compound  symmetry  functional  result
Ag2SeO4  I-42m, No. 121  DFT (r2SCAN)  Ag 4d orbital occupancy per atom 9.9; occupied Ag 4d band centre relative to the VBM -2.35 eV; Se 4p orbital occupancy per atom 1.4; occupied Se 4p band centre relative to the VBM -7.28 eV; O 2p orbital occupancy per atom 4.9; occupied O 2p band centre relative to the VBM -4.33 eV
Ca2MnIr2  Immm, No. 71  DFT (r2SCAN)  Mn 3d orbital occupancy per atom 5.5; mean energy of the filled manganese 3d states measured from the Fermi level -3.11 eV; Ir 5d orbital occupancy per atom 8.4; mean energy of the filled iridium 5d states measured from the Fermi level -2.49 eV
C12H11Cl2HgNOS  P-1  r2SCAN+rVV10  Cl 3p orbital occupancy per atom 5.5; occupied Cl 3p band centre relative to the VBM -2.27 eV
C24H14O4  P-1, No. 2  r2SCAN+rVV10  C 2p orbital occupancy per atom 2.7; occupied C 2p band centre relative to the VBM -4.84 eV; H 1s orbital occupancy per atom 0.7; occupied H 1s band centre relative to the VBM -5.61 eV; O 2p orbital occupancy per atom 4.6; occupied O 2p band centre relative to the VBM -3.66 eV